Calculated properties

* additional aluminum atom in the amorphous GeSe2 matrix, in charge state +1, E_F = (E_VBM + E_CBM)/2, averaged over the most favourable site per cell: PBEsol on r²SCAN geometries (remark: not checked against measurements; a learned potential made the glass; the guest binds to a flaw of the glass in some cells) E_sol vs. bulk Al -1.64 eV, dissolution energy with respect to a free Al atom -5.45 eV
* Zr (P63/mmc), interstitial Fe (Fe_i): PBEsol on r²SCAN geometries (remark: not checked against measurements) Fe defect formation energy (reference: elemental bulk Fe) 0.80 eV
* additional germanium atom in the amorphous Ru37Ta37N26 matrix, relaxed from the largest voids, site-averaged: RPBE on r²SCAN geometries (remark: not checked against measurements; a learned potential made the glass) E_sol vs. bulk Ge 1.11 eV
* intermetallic PtAl2 (Fm-3m), Ti atom occupying an Al lattice site (TiAl): r2SCAN (remark: not checked against measurements) defect formation energy of dissolved Ti, chemical potentials fixed by bulk Ti and bulk Al 0.45 eV
* extra Co atom in amorphous SiO2 with one OH group per six Si, in charge state +1, E_F = (E_VBM + E_CBM)/2, averaged over the most favourable site per cell: HSE06 on r²SCAN geometries (remark: not checked against measurements; the glass is a bond-switching model) dissolution energy with respect to a free Co atom -2.24 eV
* additional titanium atom in the amorphous HfAl2O5 matrix, charge state 0, ground-state site in each structural model, averaged over models: r²SCAN+rVV10 on r²SCAN geometries (remark: not checked against measurements; a learned potential made the glass; an electronic state is unsure; the glass settled further in some cells) E_sol vs. bulk Ti 1.05 eV, dissolution energy with respect to a free Ti atom -3.82 eV
* vanadium aluminum carbide V2AlC (P63/mmc), interstitial B (B_i), energetically preferred site, B with 3 Al and 3 V neighbors, B2H6 as the B source, H2 released: r²SCAN+rVV10 on rescaled r²SCAN geometries (remark: not checked against measurements) E_sol (no ZPE) 1.84 eV, energy of solution corrected for zero-point vibrations using r2SCAN frequencies 1.48 eV
* additional iridium atom in the amorphous Zn2SiO4 matrix, in charge state +3, E_F = (E_VBM + E_CBM)/2, averaged over the most favourable site per cell: DD-PBE0 on r²SCAN geometries (remark: not checked against measurements; a learned potential made the glass) dissolution energy with respect to a free Ir atom -4.88 eV